Computed values

r2SCAN+rVV10 run on double Cl substitution at adjacent upper and lower S sites of an isolated 2H-WS2 monolayer (remark: not checked against measurements) finished: binding energy for neutral pair from neutral constituents (positive means attraction) = 0.35 eV